β-AlNi / AM05 / density of states within about 0.2 eV of the Fermi energy: 0.411 states/eV per atom / mean Fermi velocity ⟨v_F⟩: 7.384 10⁵ m/s
TaNbP2 in Pmm2, -2% biaxial strain in the (001) plane / GGA-PBE (remark: doubtful) / density of states within about 0.2 eV of the Fermi energy: 0.113 states/eV per atom